Calculated properties

Formula; Case; Method; Remark; Harmonic frequency [cm-1]
hydroxylated hexagonal La2O3(0001), with 10.0 OH per nm²; "band of the O-H stretch of weakly hydrogen-bonded OH bonded to three La (the higher in wavenumber of 2 such; one mode per cell) at the reacting site before the step O-HfCl3* + H2O → O-HfCl2(OH)* + HCl (earlier: HfCl4 binds at O-H and loses Cl as HCl), 1.2 nm² cell"; DFT-PBEsol; "such values missed their lab check in r2SCAN+rVV10; one of several forms of this termination"; 3606